At the HSE06+BSE level, Rb3CoH6 (Fm-3m) ((111)-plane biaxial strain: -1.2%) shows a median photon energy of the optical transitions of 7.450 eV.